Calculated properties

compound, space group, functional, result, experimental value
orthorhombic KNaReH9, Pnma, r²SCAN shifted to the HSE06 gap, refractive index na at 589 nm 1.79; refractive index nb at 589 nm 1.78; refractive index for 589 nm light polarised parallel to the c-axis 1.79, -
monoclinic FeCoGeSi, P21, r²SCAN, plasma frequency 2.45 eV; root-mean-square Fermi velocity 2.98 ×10⁵ m/s; resistivity–mean free path product (ρλ) 26.1 ×10⁻¹⁶ Ω m²; smallest intraband plasma frequency 2.15 eV; highest plasma frequency ωp in any direction 2.95 eV; product of resistivity and electron mean free path along the most favourable axis 16.1 ×10⁻¹⁶ Ω m², -
triclinic Ta2VF12, P-1, r²SCAN+U+rVV10, occupation n_5d per Ta atom 2.0; mean energy of the filled tantalum 5d states measured from the valence band edge -7.78 eV; occupation n_3d per V atom 3.3; mean energy of the filled vanadium 3d states measured from the valence band edge -0.68 eV; occupation n_2p per F atom 5.5; mean energy of the filled fluorine 2p states measured from the valence band edge -6.37 eV, -
Pa2MgSb2N2, C2/m, r²SCAN, hole effective mass at 2° from the a axis 0.29 m_0; m* of holes at 2° from the normal to (001) 0.70 m_0; effective mass of holes in the b direction 4.2 m_0, -
C40H28MnN2O6, P-1, r²SCAN+rVV10, formation energy from the elements -0.1 eV per atom, -
tetragonal Sc2OsGa, P4/mmm, r²SCAN, D(EF) 0.33 per eV per atom, -
Y3NiSi3, Imm2, r²SCAN, volume 20 Å^3/atom, -
monoclinic tin tungstate (SnWO4), P2/c, r²SCAN, formation energy from the elements -2.0 eV per atom, SnWO4 (phase not stated): formation enthalpy -1163 kJ/mol (298 K)
nickelpicromerite (K2Ni(SO4)2·6H2O), -, r²SCAN+U, volume 10 Å^3/atom, -
SrBi2S4, Cmcm, r²SCAN+rVV10, EFG Vzz (Sr) 5.54 ×10²¹ V/m²; quadrupole asymmetry parameter for strontium 0.38; Sr quadrupolar coupling constant CQ (absolute value) 40.8 MHz; highest pure quadrupole resonance frequency of strontium 6.72 MHz; EFG Vzz (Bi) -12.2 ×10²¹ V/m²; quadrupole asymmetry parameter for bismuth 0.05, -
orthorhombic V2Si, Pnma, r²SCAN, "CIELAB lightness L* 79; CIELAB a* (+ red, − green) 1; b* value 1; C* 2", -
rhombohedral calcium zirconate (CaZrO3), R-3, r²SCAN, energy separation between the two highest valence bands 0.00 eV, -